{"compound": "MnCrP2", "space_group": "P-3m1", "method": "r²SCAN", "remark": "doubtful", "magnetic moment [μB per atom]": 0.22}
{"compound": "Hf3FePd2Ga3", "space_group": "P-6", "method": "GGA-PBE", "magnetic moment [μB per atom]": 0.02}
{"compound": "W2Ni3Co3", "space_group": "Amm2", "system": "on the lattice of W2Rh3Co3", "method": "GGA-PBEsol", "magnetic moment [μB per atom]": 0.04}
{"compound": "NiW", "space_group": "P4/mmm", "system": "in the unit cell of NiFe", "method": "r²SCAN", "magnetic moment [μB per atom]": 0.00}